1. Cd3HgZn4S8 in Pm: vdW-DF-cx calculated widest DOS gap near the Fermi level EF 1.098 eV, calculated highest occupied to lowest unoccupied eigenvalue gap 1.098 eV
2. intermetallic SrRhZn (100) in P4/nmm, #129, 6.7 Å thin film: HSE03 (remark: doubtful) work function 3.17 eV
3. intermetallic Pt₃Cu₄ (100) in C2/m, #12, 10.4 Å thin film: HSE06 hybrid DFT (remark: doubtful: it includes the strain energy of another functional's geometry) surface energy γ 1.61 J/m2
4. CdZn3S2Se2 in Cm: HSE06 hybrid DFT mean atomic volume 22.9 Å³ per atom
5. yttrium gallium oxide Y₄Ga₂O in I4/mmm, #139, (100) surface plane, 11.2 Å thin film: HSE06 hybrid DFT calculated bandgap energy 0.00 eV
6. iron aluminum boride Fe₄Al₃B₂ in P4/mmm, #123, substitutional Zn on the Al site (next to 2 Al, 4 B and 8 Fe), substitution level 1/12: DFT (PBEsol) density of states within about 0.4 eV of the Fermi energy 0.670 states/eV per atom
7. MnPdS2 in R-3m, (10-10) surface, 4.5 Å film: HSE06 hybrid DFT magnetic moment 0.95 μB per atom
8. CHfNTa in R3̄m, #166: r2SCAN meta-GGA density of states within about 0.2 eV of the Fermi energy 0.275 states/eV per atom
9. AlAsGaSb in P3m1, #156, neutral Al-on-As antisite, 36-atom supercell: DFT-LDA (remark: doubtful: the moment doesn't fit the electron count, so bands are partly filled on this k-mesh) calculated highest occupied to lowest unoccupied eigenvalue gap 0.000 eV
10. CIn₂S in P4̄m2, #115: PET-OMAD-S+D3(BJ) (machine-learned potential) shear modulus (VRH average) 33.89 GPa, aggregate Young's modulus Y (VRH) 89.86 GPa, C11 161.6 GPa, C12 29.57 GPa, C13 65.52 GPa, C33 129.7 GPa
11. Na2Cu3Ge4O12 in P-1, Si substituting for Ge (5-fold site), 1 in 8: r2SCAN meta-GGA (remark: not the ground state) maximum local spin moment 0.712 μB
12. intermetallic Ni₆ZnGa₈ (0001) in R3̄, #148, 9.7 Å thin film: r2SCAN meta-GGA mean NN distance 2.404 Å, separation of the film's two opposite outermost atomic planes 8.152 Å, shortest nearest-neighbor distance 2.393 Å
13. Al₃InP₂Sb₂ in P3m1, #156, neutral Al vacancy (next to 4 Sb), 32-atom supercell: SCAN (remark: doubtful: the moment doesn't fit the electron count, so bands are partly filled on this k-mesh) calculated highest occupied to lowest unoccupied eigenvalue gap 0.000 eV
14. åkermanite-type CuO₇Si₂Sr₂: r2SCAN0 maximum local spin moment 0.825 μB
15. Hf₂Pt₃S₇Se₃ in Cm, #8: r2SCAN+rVV10 hole effective mass mh* harmonically averaged over directions 0.338 m_0
16. Mo₂STe₇W₂ in P1, #1, substitutional Se on the Te site (site 6 of 7), substitution level 1/14: r2SCAN+rVV10 lattice constant a 3.473 Å, cell parameter along the b axis 6.008 Å, c-axis lattice parameter 14.53 Å, avg. dopant–NN distance (3 neighbors) 2.546 Å, ΔV_atom/V_atom -1.027 %